First-principles data

ordered Zn₀.₅Hg₀.₅S (space group P4/mmm, No. 123) / PBE / calculated electronic band gap 0.00 eV
HfSnO4 (space group P2/c), -3.6% biaxial strain in the (010) plane, other dimensions held / PBE / effective mass of electrons 0.49 m_0